Simulation summary

formula  symmetry  case  method  remark  result
zinc-blende GaP  F-43m  Cd on Ga's site next to N on P's site, charge -1  DFT (r2SCAN)  -  mean Bader charge per atom for 3 Ga atoms lying 2.5 Å from the defect center 0.99 e; mean Bader charge per atom for 3 P atoms lying 3.2 Å from the defect center -0.81 e; mean Bader charge per atom for 5 P atoms lying 3.9 Å from the defect center -0.81 e; mean Bader charge per atom for 5 Ga atoms lying 4.1 Å from the defect center 0.79 e; mean Bader charge per atom for 3 P atoms lying 4.6 Å from the defect center -0.81 e
clean (101̄0) surface of GaN  -  surface Ga atom (bonded to 4 N, and to Al of the adsorbate; 1.1 Å below the adsorbate-free surface's top heavy atom) beside reacted AlMe2Cl (split into CH3AlCl (on Ga and N) and CH3 (on Ga)), coverage 1.01 × 10¹⁴ cm⁻²  r2SCAN on r2SCAN+rVV10 geometries  other products may be lower  ground-state Bader charge of Ga 1.56 e; net Bader charge of the core-ionized gallium atom, core-hole charge included 1.87 e
β-Ga2O3  C2/m  Hf on Ga's site next to Zn on Ga's site, charge 0, on the Ga site with 6 O at 1.94 to 2.07 Å  DFT (r2SCAN)  -  Bader charge of one Ga atom 2.8 Å from the defect center 2.00 e; Bader charge of one O atom 3.3 Å from the defect center -1.29 e; mean Bader charge per atom for 2 O atoms lying 3.4 Å from the defect center -1.31 e; Bader charge of one O atom 3.5 Å from the defect center -1.34 e; Bader charge of one Ga atom 4.0 Å from the defect center 2.00 e; Bader charge of one Ga atom 4.5 Å from the defect center 2.00 e
rutile titanium(IV) oxide  -  vacancy on the O sublattice complexed with substitutional Ga on the Ti site (V_O–Ga_Ti), charge +1, atom: Ga with 5 O at 1.86 to 1.97 Å, part of the defect  DFT (r2SCAN)  -  ground-state Bader charge of Ga 1.97 e
OH-terminated α-cristobalite SiO₂(101) bearing 4.9 single Si–OH groups per square nanometer  -  Ga atom (bonded to 3 C, and to O of the surface) of intact adsorbed Ga(iPr)3, coverage 0.61 × 10¹⁴ cm⁻²  r2SCAN on r2SCAN+rVV10 geometries  -  ground-state Bader charge of Ga 1.27 e; net Bader charge of the core-ionized gallium atom, core-hole charge included 1.50 e; gain in QTAIM electron population of the adsorbate due to the core hole (exaggerates the charge transfer) 0.09
single Ga atom on freestanding InSe monolayer with one Se vacancy in the top Se layer  -  landing site when arriving from above  r2SCAN+rVV10  -  Bader charge of Ga 0.46 e; atomic moment of gallium by Hirshfeld analysis 0.07 μB; total spin magnetic moment 1 μB; nearest-neighbour Ga–Se distance 2.77 angstrom; nearest-neighbour Ga–In distance 3.18 angstrom